* cubic La4Ag8MgIn3 intermetallic [Pm-3m]: DFT (r2SCAN) (remark: doubtful: the cell and its end members may not have kept one structure) LaAg2In–LaAg2Mg mixing energy (Fm-3m endmembers as reference) 3.329 meV per atom